First-principles data

With a mean-field microkinetic model on r2SCAN+rVV10//rev-vdW-DF2 (worse than guessing on published processes), we obtain for thermal ALD of Ru on Ru(0001) from Ru(cymene)(chd), then CH3CH(CH3)OH (doses: 10 Pa for 2 s then 100 Pa for 10 s, with 5 s purges, chd: 1,3-cyclohexadiene, cymene: p-cymene) (remark: this model missed its lab check; the model has no sink for the precursor's carbon, so any that stays limits growth; no growth of Ru, with solid C favoured; that may be false, as this functional puts deposition too far uphill) a net Ru growth per cycle (100 °C) of 0.00 atoms/nm², a net Ru growth per cycle (200 °C) of 0.00 atoms/nm², a net Ru growth per cycle (300 °C) of 0.00 atoms/nm² and a net Ru growth per cycle (400 °C) of 0.00 atoms/nm².